First-principles data

| crystal | system | theory | remark | combined contribution of all carbon atoms to the net spin magnetisation [electrons] | combined contribution of all nitrogen atoms to the net spin magnetisation [electrons] | combined contribution of all sulfur atoms to the net spin magnetisation [electrons] | combined contribution of all silicon atoms to the net spin magnetisation [electrons] |
|---|---|---|---|---|---|---|---|
| 4H-SiC | substitutional sulfur on the carbon site adjacent to a nitrogen interstitial defect, S = 1/2 defect in 4H, Q = 0, occupying C_h, ~C1 symmetry | DD-PBE0 on HSE06 geometries | this charge is never the stable one | 0.31 | 0.00 | 0.02 | 0.67 |